Simulation summary

Calculations on Hf(NEtMe)4 adsorbed on bare β-Mo2N(001) (molecularly adsorbed at 0.69 per nm²) with rev-vdW-DF2 (remark: the surface is metastable, as it has a lower form) yield a shortest Hf(adsorbate)-Mo(surface) bond length of 2.94 Å.